1. N5 V1 W4 [P-6m2], biaxially strained by -0.75% in the (0001) plane: PET-OMAD-S (machine-learned potential) volume 9.7 Å³ per atom
2. Sc1 Te10 V1, 2D sheet: DFT (PBE) (remark: doubtful) work function 4.77 eV
3. Ge6 S5 Se1 [P2/m]: SevenNet-0 (machine-learned potential) lowest optical phonon at the zone centre (negative if imaginary) -147.8 cm⁻¹
4. Ba2 Nb1 O6 Sn1 [P4/mmm]: MACE-MPA-0 (machine-learned potential) elastic constant C44 70.06 GPa
5. Pb2ZrTiO6 [P4/mmm], at 6 GPa: DFT (PBE) hole mass (harmonic mean over directions) 0.451 m_e
6. iron monoboride [Pnma], biaxially strained by -1% in the (001) plane: DFT (PBEsol) net magnetic moment 0.55 μB per atom [measured: unstrained FeB (FeB type, Pnma): saturation moment per atom = 0.56 μB (bulk magnetic measurements)]
7. Ag1 Cu1 Ni2 [Fm-3m]: DFT (PBEsol) density 9.809 g/cm³, mean distance to the nearest neighbour 2.513 Å, lattice constant a 5.804 Å, mean distance from the Ni site to its 8 nearest neighbours 2.513 Å
8. Ga4 Se7 Sn1 [Pc], uniaxially strained by +0.5% along [001]: r2SCAN meta-GGA longest distance from Sn to its first shell of neighbours 3.088 Å, mean transverse strain -0.100 %
9. Ga2 S1 Se3 Tl2 [P3m1]: PET-OMat-S+D3(BJ) (machine-learned potential) (remark: without LO-TO splitting) highest zone-center phonon frequency 264 cm⁻¹
10. C4 Ge2 Si3 Sn3 [P3m1], -4.5% uniaxial deformation along [1-100], cell otherwise fixed: DFT-LDA density of states within about 0.4 eV of the Fermi level 0.153 states/eV per atom
11. Pt1 Se1 [P42/mmc], fixed PtS cell: DFT (PBEsol) (remark: without LO-TO splitting) highest zone-center phonon frequency 369 cm⁻¹
12. Ag1 Ni1 S2 Se2 [P2/m]: PET-OMat-S (machine-learned potential) lowest optical phonon at the zone centre (negative if imaginary) 42.36 cm⁻¹
13. Cd2I3Cl [R-3m]: vdW-DF-cx formation energy -1.07 eV per atom
14. B3 Co1 Ni2 [Amm2]: DFT (PBE) lattice constant a 8.964 Å, lattice constant b 2.931 Å, lattice constant c 7.296 Å, density 7.234 g/cm³, mean distance to the nearest neighbour 1.942 Å, shortest distance from Co to its first shell of neighbours 2.103 Å
15. Al4 As2 P1 Sb1 [Aem2]: GFN1-xTB (tight binding) bulk modulus 70 GPa
16. VSnS4 [C2/m]: DFT-LDA net magnetic moment 0.00 μB per atom